crystal, symmetry, functional, remark, maximum zone-center phonon frequency (no LO-TO splitting) [cm-1]
orthorhombic NbHfAl, Imma, r2SCAN, without LO-TO splitting, 464